Formula	Symmetry	Case	Theory	Remark	Result
2H-silver aluminum oxide	-	substitutional Hg impurity at the Al site, under +1% of biaxial strain in the (0001) plane, 25% Hg	r²SCAN	doubtful: the moment doesn't fit the electron count, so bands are partly filled on this k-mesh	calculated ε(lowest unoccupied) − ε(highest occupied) 0.000 eV
Mo4 Se3 Te5	Cm	substitutional As impurity at the Te site (site 3 of 5), 10% As	rVV10	-	calculated ε(lowest unoccupied) − ε(highest occupied) 0.000 eV
CdZn5O6	P3m1	Cu substituting for Zn (site 1 of 5), 1 in 15	GGA-PBE	-	calculated ε(lowest unoccupied) − ε(highest occupied) 0.000 eV
Ge5Si7	P3m1	neutral Si vacancy (site 4 of 7), 48-atom cell	GGA-PBE	-	calculated ε(lowest unoccupied) − ε(highest occupied) 0.000 eV
Hg3 Te4 Zn1	P-43m	substitutional I impurity at the Te site, 1 in 16	DFT-LDA	-	calculated ε(lowest unoccupied) − ε(highest occupied) 0.000 eV
MgZn2O3	P3m1	Ni substituting for Zn (site 1 of 2), 25% Ni	DFT-LDA	doubtful: the moment doesn't fit the electron count, so bands are partly filled on this k-mesh	calculated ε(lowest unoccupied) − ε(highest occupied) 0.000 eV
Pb3S2Se	P-3m1	-	LDA (VWN)	-	calculated ε(lowest unoccupied) − ε(highest occupied) 0.168 eV
willemite-II trisilicon tetranitride	-	substitutional C impurity at the N site, 6.25% C	r2SCAN0	-	calculated ε(lowest unoccupied) − ε(highest occupied) 3.778 eV; total magnetic moment per cell 1 μ_B; max. atomic spin moment ms 0.403 μ_B
WMo3S3Se5	P3m1	neutral S vacancy (site 3 of 3), 36-atom cell	GGA-PBE	-	calculated ε(lowest unoccupied) − ε(highest occupied) 0.047 eV
Ge7 Sn1	Pmn21	-	DFT-LDA	-	calculated ε(lowest unoccupied) − ε(highest occupied) 0.000 eV
Br1 P1 Zn2	R3m	under +1% of biaxial strain in the (0001) plane (on the ordered crystal's own axes)	PBEsol+D3(BJ)	-	calculated ε(lowest unoccupied) − ε(highest occupied) 0.000 eV
As1 Mg1 Na1	P4/nmm	neutral native As interstitial, 48-atom cell	AM05	-	calculated ε(lowest unoccupied) − ε(highest occupied) 0.000 eV
Sb2 Se2 Sn1 Te2	R3m	substitutional Pb impurity at the Sb site (3-fold site), 12.5% Pb	DFT-LDA	-	calculated ε(lowest unoccupied) − ε(highest occupied) 0.000 eV
Ag2O (argentous oxide)	P42/nnm	neutral native O interstitial, under +1.5% of biaxial strain in the (001) plane, 24-atom cell	GGA-PBEsol	-	calculated ε(lowest unoccupied) − ε(highest occupied) 0.000 eV
Ge7 Si4 Sn1	Cm	substitutional P impurity at the Si site (site 4 of 4), 25% P	SCAN	-	calculated ε(lowest unoccupied) − ε(highest occupied) 0.000 eV
In3Al2GaN6	Cm	neutral Al vacancy, 36-atom cell	HSE	-	calculated ε(lowest unoccupied) − ε(highest occupied) 0.311 eV; total magnetic moment per cell 3 μ_B; max. atomic spin moment ms 0.553 μ_B
Al3AsSb2	P-4m2	neutral Al interstitial, 24-atom cell	HSE	doubtful: the step to a band edge, which was taken from another method's bands, may not hold here	calculated ε(lowest unoccupied) − ε(highest occupied) 0.000 eV
Co4 Ge3 Si1	R3	under +1% of biaxial strain in the (0001) plane ({111} on the underlying cubic axes)	WC	-	calculated ε(lowest unoccupied) − ε(highest occupied) 0.000 eV
Ge3 Si3 Sn2	P3m1	-	LAK	-	calculated ε(lowest unoccupied) − ε(highest occupied) 0.079 eV
Al1 N3 Ti4	P63/mmc	substitutional Cl impurity at the N site (site 2 of 2), 5.56% Cl	GGA-PBE	-	calculated ε(lowest unoccupied) − ε(highest occupied) 0.000 eV
S1 Te1 W1	P-6m2	substitutional N impurity at the S site, 1 in 8	rev-vdW-DF2	-	calculated ε(lowest unoccupied) − ε(highest occupied) 0.000 eV
As3 Ga1 In3 P1	Amm2	-	DFT-LDA	-	calculated ε(lowest unoccupied) − ε(highest occupied) 0.000 eV
stannite Cu2CdSnSe4	I-42m	V substituting for Sn, 1 in 4	GGA-PBEsol	-	calculated ε(lowest unoccupied) − ε(highest occupied) 0.000 eV
HfSe2 (hafnium(IV) selenide)	-	substitutional P impurity at the Se site in a sheet, under -0.8% of biaxial strain in its plane, 7.14% P	HSE	-	calculated ε(lowest unoccupied) − ε(highest occupied) 0.000 eV
Mg2GeO4	Fd-3m	neutral Ge vacancy, 28-atom cell	BLYP+D3	-	calculated ε(lowest unoccupied) − ε(highest occupied) 0.000 eV
Ga2AlAs2Sb	Pmn21	Sn substituting for Sb, 1 in 4	GGA-PBE	-	calculated ε(lowest unoccupied) − ε(highest occupied) 0.000 eV
WO3	P-421m	N substituting for O (next to 1 W), 4.17% N	GGA-PBEsol	-	calculated ε(lowest unoccupied) − ε(highest occupied) 0.000 eV
wolframite-type zinc tungsten oxide	-	substitutional N impurity at the O site (2-fold site), 1 in 16	HSE	-	calculated ε(lowest unoccupied) − ε(highest occupied) 1.869 eV; total magnetic moment per cell 1 μ_B; max. atomic spin moment ms 0.573 μ_B
Si5 Sn3	Pmm2	-	GGA-PBE	-	calculated ε(lowest unoccupied) − ε(highest occupied) 0.000 eV
graphite (carbon)	P63/mmc	neutral lattice vacancy (site 1 of 2), 36-atom cell	PBE0	doubtful: the moment doesn't fit the electron count, so bands are partly filled on this k-mesh	calculated ε(lowest unoccupied) − ε(highest occupied) 0.000 eV; total magnetic moment per cell 0.500 μ_B; max. atomic spin moment ms 0.188 μ_B
As2 Ga7 P4 Sb1	P1	neutral Ga-site vacancy (next to 1 As, 1 P and 2 Sb), 28-atom cell	revPBE+D3(BJ)	-	calculated ε(lowest unoccupied) − ε(highest occupied) 0.000 eV
Ga4 In1 Sb5	Cm	substitutional Zn impurity at the Ga site (site 1 of 4), 8.33% Zn	r²SCAN	-	calculated ε(lowest unoccupied) − ε(highest occupied) 0.000 eV